With HSE06, we obtain for a sheet of Sn3Se5S (remark: doubtful: the run may have ended in a false, metastable or unconverged electronic or spin state) an E_vac − E_VBM of 6.72 eV.
With PBE+rVV10L+U, we obtain for MnS (R-3m) (+0.8% uniaxial strain along [0001]) a magnetic moment per atom of 0.00 μB per atom.
Calculations on WMo3Se3Te5 (P3m1) (+2.25% shear strain between [1-100] and [0001]) with rev-vdW-DF2 yield a me* of 0.46 m₀.
Calculations on Na2CdPb (F-43m, cubic) with r2SCAN+SOC yield a formation energy per atom of -0.25 eV atom⁻¹.